Computed values

Within DFT (r2SCAN), tetragonal Hf2 Mg1 O6 Sr1 (#121) (remark: doubtful: it includes the strain energy of another functional's geometry) is found to have a formation energy from the elements of -3.48 eV per atom.
monoclinic Cd4 Mg1 Te6 Zn1 (#8) was studied in PET-OMat-S (machine-learned potential), where its formation energy from the elements equals -0.53 eV per atom.
Within PBE+D3(BJ), a nanosheet of rhombohedral Sb1 Sc1 Se2 Te1 (#160) (layer count 1) is found to have a formation energy from the elements of -0.73 eV per atom.
rhombohedral Ag1 As1 I1 In1 (#160) was studied in DFT (LDA), where its formation energy from the elements equals -0.27 eV per atom.
tetragonal Ca2 Cd6 Ge1 Si1 (#99) was studied in PET-MAD-S 1.6 (machine-learned potential), where its formation energy from the elements equals -0.17 eV per atom.
Cd4HgTe5 (Imm2) was studied in rSCAN (remark: doubtful: it includes the strain energy of another functional's geometry), where its formation energy from the elements equals -0.48 eV per atom.
rhombohedral Fe9 Gd1 Y2 (#160) was studied in SevenNet-l3i5 (machine-learned potential), where its formation energy from the elements equals -0.12 eV per atom.
monoclinic As1 Be2 Ge2 P3 (#6) was studied in DFT (PBE), where its formation energy from the elements equals -0.20 eV per atom.
Cd6ZnHgSe8 (P1) was studied in DFT (PBEsol), where its formation energy from the elements equals -0.52 eV per atom.
Within PW91, Ta2NbC3 (C2/m) (remark: doubtful: it includes the strain energy of another functional's geometry) is found to have a formation energy from the elements of -0.69 eV per atom.
Within PET-OMat-S (machine-learned potential), cubic S1 Se3 Sn4 (#221) is found to have a formation energy from the elements of -0.43 eV per atom.
In experiments on LiPb (Pm-3m), the formation enthalpy is -61.2 kJ/mol (β-brass type, 298 K). Within DFT (PBEsol), β-LiPb is found to have a formation energy from the elements of -0.31 eV per atom.
Within DFT (r2SCAN), tetragonal Ag8 As8 Ba1 Sr3 (#139) (remark: doubtful: it includes the strain energy of another functional's geometry) is found to have a formation energy from the elements of -0.54 eV per atom.
A nanosheet of Ga1 In5 Te6 was studied in DFT (PBE) (remark: doubtful: it includes the strain energy of another functional's geometry), where its formation energy from the elements equals -0.34 eV per atom.
TiVW2O10 (Pmm2) was studied in DFT (PBE), where its formation energy from the elements equals -2.25 eV per atom.
Measurements on CdS (P63mc) find a formation enthalpy of -34.5 kcal/mol (α, wurtzite, 298 K). greenockite (cadmium sulfide) was studied in DFT (r2SCAN), where its formation energy from the elements equals -0.80 eV per atom.
Within DFT (r2SCAN), orthorhombic Al2 N1 P1 (#26) is found to have a formation energy from the elements of -1.01 eV per atom.
Within PBE+D3(BJ), trigonal Ga1 In1 Se2 (#156) is found to have a formation energy from the elements of -0.50 eV per atom.
As measured, CuSeO4 (phase not stated) has a formation enthalpy of -114.36 kcal/mol, or -0.82652 eV/atom (298 K). Within DFT (PBEsol), orthorhombic copper selenate (#63) is found to have a formation energy from the elements of -0.61 eV per atom.
trigonal Cd2 Hg1 S4 Zn1 (#156) was studied in DFT (LDA), where its formation energy from the elements equals -0.64 eV per atom.
Within DFT (PBEsol), rhombohedral Ir1 Ru3 Se8 (#148) is found to have a formation energy from the elements of -0.45 eV per atom.
orthorhombic Al3 In2 P5 (#44) was studied in DFT (PBEsol), where its formation energy from the elements equals -0.42 eV per atom.
Within DFT (PBEsol), triclinic Br5 Cl5 Cs1 Rb1 Sn4 (#1) is found to have a formation energy from the elements of -1.42 eV per atom.
Experiment gives CoAs2 (P21/c) a formation enthalpy of -92.1 kJ/mol. monoclinic cobalt diarsenide was studied in SevenNet-l3i5 (machine-learned potential), where its formation energy from the elements equals -0.34 eV per atom.